Formula  Space group  Method  Result  measured
MoRu  R-3m  DFT-HSE06  theoretical band gap 0.00 eV  Mo0.5Ru0.5 (alloy): band gap = 0 eV (a metal, no gap)
ordered Hf0.5Zr1.5ZnAl3  #160  DFT-r2SCAN  electronic density of states near the Fermi level (within about 0.4 eV) 0.460 states/eV per atom  -
BaEu4Y4  I4/mmm  DFT-r2SCAN  theoretical band gap 0.00 eV  -
Ag2ZnI4 (silver tetraiodozincate)  #39  DFT-PBEsol  density 5.538 g/cm3; mean nearest-neighbour distance 2.665 Å; unit cell dimension a 8.713 Å; lattice constant b 8.639 Å; cell parameter along the c axis 12.57 Å; mean first-shell distance at the I site 2.684 Å  -